DFT results

We ran r2SCAN on HfTa2C3 (I4/mmm) and found that its N(E) within ~0.2 eV of EF is 0.275 states/eV per atom.

We ran LDA on WNbS2Se2 (No. 156) (+2.4% biaxial strain parallel to (0001)) and found that its N(E) within ~0.2 eV of EF is 0.482 states/eV per atom.

We ran r2SCAN on hcp Cd (P63/mmc) and found that its N(E) within ~0.2 eV of EF is 0.205 states/eV per atom.

When FeCoPd (P3m1) (+2% uniaxial strain along [0001]) is calculated with revTPSS, the N(E) within ~0.2 eV of EF is 1.123 states/eV per atom, the mean Fermi velocity ⟨vF⟩ is 2.562 10⁵ m/s, the spin polarization near EF is -72.47 % and the largest atomic spin magnetic moment is 2.760 μB.

We ran PBEsol on CdGeP2 (R3m) (+3% biaxial strain in the (0001) plane, other dimensions held) and found that its N(E) within ~0.2 eV of EF is 0.251 states/eV per atom, its E_strain is 17.57 meV per atom and its average in-plane stress (σxx + σyy)/2 (tensile > 0) is 3.988 GPa.

We ran r2SCAN on Mg3CuO4 (Pm-3m) (on the lattice of Mg3CdO4) and found that its N(E) within ~0.2 eV of EF is 0.196 states/eV per atom, its spin polarization near EF is -1.27 %, its Voigt–Reuss–Hill shear modulus is 65.68 GPa, its polycrystalline Young's modulus (Hill) is 160.1 GPa, its C11 is 132.4 GPa and its C12 is 76.04 GPa.

Measurements on Mo (Im-3m) find a melting point of 2895 K (metal fibre). When Mo (Im-3m) is calculated with PBEsol, the N(E) within ~0.2 eV of EF is 0.622 states/eV per atom, the mean Fermi velocity ⟨vF⟩ is 8.048 10⁵ m/s and the melting point is 2776 K.

When W2TaSi6 (C2/m) is calculated with PBEsol, the N(E) within ~0.2 eV of EF is 0.238 states/eV per atom.

We ran PBE on the zirconium vanadium hafnium silicide ZrV2HfSi4 (No. 25) (at p = 4 GPa) and found that its N(E) within ~0.2 eV of EF is 0.496 states/eV per atom.

When B2 LuAu (No. 221) is calculated with PBEsol, the N(E) within ~0.2 eV of EF is 0.480 states/eV per atom, the mean Fermi velocity ⟨vF⟩ is 7.190 10⁵ m/s, the direction-averaged Drude plasma frequency is 5.878 eV and the directionally averaged resistivity–mean free path product is 11.45 10⁻¹⁶ Ω m².

When Cd3BN3 (No. 123) is calculated with r2SCAN, the N(E) within ~0.2 eV of EF is 0.077 states/eV per atom.

We ran r2SCAN on the Rh-Cu compound RhCu (No. 166) and found that its N(E) within ~0.2 eV of EF is 1.325 states/eV per atom and its mean Fermi velocity ⟨vF⟩ is 3.479 10⁵ m/s.

When 4H-Au (P63/mmc) (+1.5% uniaxial strain along [0001]) is calculated with PW91 (remark: doubtful: the k-mesh, or the interpolation on it, may be too coarse), the N(E) within ~0.2 eV of EF is 0.292 states/eV per atom.

We ran SCAN on the tungsten vanadium sulfide WVS4 (No. 187) (-2% biaxial strain parallel to (0001)) and found that its N(E) within ~0.2 eV of EF is 0.131 states/eV per atom, its spin polarization near EF is -48.55 % and its largest atomic spin magnetic moment is 0.939 μB.

When the Ru-Pt-Pd-Ni compound Ru3PtPdNi (No. 25) is calculated with LDA, the N(E) within ~0.2 eV of EF is 1.503 states/eV per atom.

When the Al-Cu compound AlCu (No. 166) ([0001] axis strained uniaxially by -1.2%) is calculated with PBEsol, the N(E) within ~0.2 eV of EF is 0.312 states/eV per atom, the mean Fermi velocity ⟨vF⟩ is 9.688 10⁵ m/s, the E_strain is 1.311 meV per atom and the stress along the uniaxial loading direction (positive for tension) is -2.740 GPa.

We ran r2SCAN+rVV10 on AlBAs2 (No. 187) and found that its N(E) within ~0.2 eV of EF is 0.054 states/eV per atom.

We ran PBE on the Au-Ag compound AuAg3 (No. 194) and found that its N(E) within ~0.2 eV of EF is 0.296 states/eV per atom.

When RuMn3N (C2) is calculated with PBE (remark: not the ground state; doubtful), the N(E) within ~0.2 eV of EF is 1.025 states/eV per atom, the spin polarization near EF is 9.44 % and the largest atomic spin magnetic moment is 2.049 μB.

When SrCaHfNbO6 (No. 216) is calculated with PW91, the N(E) within ~0.2 eV of EF is 0.218 states/eV per atom.

We ran WC on Au4NBr (No. 119) and found that its N(E) within ~0.2 eV of EF is 0.194 states/eV per atom.

We ran PBEsol on Re5FeSn2 (Amm2) (at 15 GPa) and found that its N(E) within ~0.2 eV of EF is 0.893 states/eV per atom, its spin polarization near EF is -6.66 % and its largest atomic spin magnetic moment is 1.679 μB.

We ran RPBE on B2 TiRu (No. 221) and found that its N(E) within ~0.2 eV of EF is 0.257 states/eV per atom and its mean Fermi velocity ⟨vF⟩ is 6.884 10⁵ m/s.

When the indium silver selenide InAg3Se2 (No. 47) is calculated with r2SCAN (remark: doubtful: the k-mesh, or the interpolation on it, may be too coarse), the N(E) within ~0.2 eV of EF is 0.370 states/eV per atom.

When WVS2Se2 (P-6m2) is calculated with optB88-vdW, the N(E) within ~0.2 eV of EF is 0.396 states/eV per atom, the spin polarization near EF is -46.66 % and the largest atomic spin magnetic moment is 0.710 μB.

We ran PBE on Ta3Li (Pm-3n) and found that its N(E) within ~0.2 eV of EF is 1.188 states/eV per atom.

When RuCo2Si6 (P-3m1) is calculated with PBEsol, the N(E) within ~0.2 eV of EF is 0.348 states/eV per atom.

When the Fe-Co-Ni compound Fe3CoNi3 (No. 44) is calculated with r2SCAN, the N(E) within ~0.2 eV of EF is 0.746 states/eV per atom, the spin polarization near EF is -64.97 % and the largest atomic spin magnetic moment is 2.900 μB.

When Al2Se2Te (No. 160) is calculated with r2SCAN+D3(BJ), the N(E) within ~0.2 eV of EF is 0.189 states/eV per atom.

We ran PBE on the Fe-Pt-Ni compound FePtNi (No. 107) (at the lattice parameters of FeCoNi) and found that its N(E) within ~0.2 eV of EF is 0.682 states/eV per atom, its mean Fermi velocity ⟨vF⟩ is 3.039 10⁵ m/s, its spin polarization near EF is -28.52 % and its largest atomic spin magnetic moment is 2.788 μB.

We ran PBEsol on the zirconium niobium nitride ZrNbN2 (No. 187) (+1% biaxial strain parallel to (0001)) and found that its N(E) within ~0.2 eV of EF is 0.416 states/eV per atom, its mean Fermi velocity ⟨vF⟩ is 4.189 10⁵ m/s, its E_strain is 4.258 meV per atom and its average in-plane stress (σxx + σyy)/2 (tensile > 0) is 6.009 GPa.

We ran PBEsol on MoN (P63/mmc) (+1.5% shear strain between [11-20] and [1-100]) and found that its N(E) within ~0.2 eV of EF is 0.384 states/eV per atom, its E_strain is 1.549 meV per atom and its shear stress component is 3.207 GPa.